First-principles data

formula & space group & system & theory & remark & result & measured \\
\hline
Ge2 W1 & I4/mmm & - & TASK & - & D(E) averaged from about 0.2 eV below to about 0.2 eV above E$_{F}$ 0.158 states/eV per atom; mean magnitude of the group velocity on the Fermi surface 5.037 10⁵ m/s & - \\
Au3 In2 Ni1 Pd3 & Cm & - & MACE-MPA-0 (machine-learned potential) & - & isotropic aggregate V$_{S}$ 1.556 km/s; θ$_{D}$^el 204.1 K & - \\
Al7 Ti1 & Fm$\bar{3}$m & neutral titanium vacancy defect (v$_\text{Ti}$), 32 atoms/cell & PBEsol & - & D(E) averaged from about 0.4 eV below to about 0.4 eV above E$_{F}$ 0.511 states/eV per atom & - \\
Cr1 Cu1 F4 Mn2 O4 & Immm & - & rVV10 & doubtful: the cell isn't fully relaxed & magnetization M 0.75 μB/atom & - \\
Au1 Ni2 Sc1 & P4/mmm & neutral gold antisite on the scandium site (Au$_\text{Sc}$), 32-atom supercell, elemental reference states & HSE06 & doubtful: it includes the strain energy of another functional's geometry & energy of formation 2.19 eV & - \\
Hf3S5Se & Cm & - & PET-MAD-S 1.6+D3(BJ) (machine-learned potential) & - & E$_{f}$ -1.84 eV/atom & - \\
Si1 Ta1 V1 & P$\bar{6}$2m & - & PBEsol & - & bulk modulus K 213 GPa & - \\
As1 Pd1 Rh1 & P$\bar{6}$2m & (10$\bar{1}$0) face, slab thickness = 5.6 Å & PBEsol & - & D(E) averaged from about 0.2 eV below to about 0.2 eV above E$_{F}$ 0.444 states/eV per atom & - \\
Ge1 Rh1 Ta1 & Pnma & - & rev-vdW-DF2 & - & theoretical energy band gap 0.00 eV & - \\
Nb1 Ni2 Sn1 & Fm$\bar{3}$m & gallium atom occupying a tin lattice site (Ga$_\text{Sn}$), substitution level 1/8 & LDA & doubtful & D(E) averaged from about 0.4 eV below to about 0.4 eV above E$_{F}$ 0.628 states/eV per atom & - \\
ZrNi4Cu & F-43m & Pt substituting for Ni, 1 in 16 & LDA & - & D(E) averaged from about 0.4 eV below to about 0.4 eV above E$_{F}$ 0.708 states/eV per atom & - \\
Cu2 Mg1 S4 Si1 & I$\bar{4}$2m & antimony atom occupying a silicon lattice site (Sb$_\text{Si}$), substitution level 1/4 & r2SCAN & - & ΔE$_{sub}$ 2.71 eV & - \\
Al2 O3 & P2$_{1}$/c & (010) face, slab thickness = 18.0 Å & rigid-ion Morse (force field) & - & E$_{surf}$ 1.99 J m-2 & Al2 O3 (phase not stated): mean surface energy = 0.9 J/m² \\
Cu1 Mo1 Ti1 & P4/nmm & zirconium atom occupying a titanium lattice site (Zr$_\text{Ti}$), substitution level 1/8 & r2SCAN & - & ΔE$_{sub}$ 0.34 eV & - \\
Bi1 Br6 Li2 Na1 & R3 & neutral sodium vacancy defect (v$_\text{Na}$), 40-atom supercell, elemental reference states & MACE-MPA-0 (machine-learned potential) & - & energy of formation 2.91 eV & - \\
Cu1 Te2 Zn1 & P3m1 & (11$\bar{2}$0) face, slab thickness = 6.2 Å & HSE06 & - & D(E) averaged from about 0.2 eV below to about 0.2 eV above E$_{F}$ 0.398 states/eV per atom & - \\
In1 La1 Mg1 Sr1 & - & (110)-cut slab, t ≈ 14 Å, outermost In atoms replaced with Cd & r2SCAN & - & theoretical energy band gap 0.00 eV & - \\
Ir3 V2 Zn1 & P4/mmm & (110) face, slab thickness = 7.9 Å & r2SCAN & - & mean nearest-neighbour distance 2.523 angstrom; slab thickness d between the centres of the outermost atoms 6.417 angstrom; closest atom–atom distance 2.439 angstrom & - \\
NiAs-type TiSe & P63/mmc & Te substituting for Se, 1 in 18 & r2SCAN & doubtful: the average over energy may be far from the value at the Fermi level itself, and can even change the other way & D(E) averaged from about 0.4 eV below to about 0.4 eV above E$_{F}$ 0.693 states/eV per atom & - \\
Ir2 Sc3 Sn1 & P4/mmm & neutral tin antisite on the iridium site (Sn$_\text{Ir}$), 24 atoms/cell & HSE06 & - & D(E) averaged from about 0.4 eV below to about 0.4 eV above E$_{F}$ 0.274 states/eV per atom & - \\
Ga3 In5 S3 Se5 & P3m1 & - & rVV10 & - & E$_{f}$ -0.54 eV/atom & - \\
Ba1 Mo1 Ni1 O6 Sr1 & F$\bar{4}$3m & - & LDA & - & magnetization M 0.20 μB/atom & - \\
Ba3SrNb2O9 & P-3m1 & Si substituting for O (6-fold site), 1 in 18 & mTASK & doubtful: the moment doesn't fit the electron count, so bands are partly filled on this k-mesh & total spin moment m$_{s}$ of the cell 1.774 μB; largest on-site spin moment 0.481 μB & - \\
Al1 Mn1 Pt1 Ti1 & F$\bar{4}$3m & tantalum atom occupying a titanium lattice site (Ta$_\text{Ti}$), substitution level 1/8 & PBEsol & - & ΔE$_{sub}$ 1.16 eV & - \\